Computed values

Q: What does r²SCAN+U give for monoclinic Sr3LaCo2Ta2O12 [Pm, no. 6]?
A: The electron density of states mass is 15 m_e, the effective density of conduction states at 300 K is 1.5e+21 per cm³, the distance to the next conduction band of its spin is 0.00 eV, the hole mass is 4.6 m_e, the hole density of states mass is 3.0 m_e and the effective density of valence states at 300 K is 1.3e+20 per cm³.

Task: estimate the r²SCAN+rVV10 result for NaLiAc2Te4 [P2/m].
Answer: electron density of states mass 0.81 m_e, effective density of conduction states at 300 K 1.8e+19 per cm³, distance to the next conduction band 0.02 eV, hole mass 0.78 m_e, hole density of states mass 1.4 m_e and effective density of valence states at 300 K 4.3e+19 per cm³